Ta2NiTe2O10 (space group No. 2) (at 600 K) was studied in r2SCAN+U, where its frequency ω at which the normalized cumulative κL of 100 nm grains reaches 50% equals 63 1/cm and its frequency ω at which the normalized cumulative κL of 100 nm grains reaches 90% equals 377 1/cm.
Holes in the valence band of SnPdS3 (space group No. 12) was studied in HSE06 + SOC, where its thermopower at 600 K for a doping level of 1e+18 cm⁻³ equals 593 uV/K, its thermopower at 600 K for a doping level of 1e+19 cm⁻³ equals 395 uV/K, its thermopower at 600 K for a doping level of 1e+20 cm⁻³ equals 202 uV/K and its thermopower at 600 K for a doping level of 1e+21 cm⁻³ equals 64 uV/K.
ZrY6O12 (space group No. 148) was studied in r2SCAN meta-GGA, where its rms atomic displacement of yttrium per Cartesian direction at 0 K equals 0.035 angstrom, its rms atomic displacement of zirconium per Cartesian direction at 0 K equals 0.033 angstrom and its rms atomic displacement of oxygen per Cartesian direction at 0 K equals 0.056 angstrom.
Within r2SCAN+U, VZnO3 (space group No. 63) is found to have a net magnetization of 0.17 T.